Calculated properties

[r2SCAN] monoclinic NaMn₄O₈ (C2/m), element: Na: E_hull after complete Na extraction = 71 meV atom⁻¹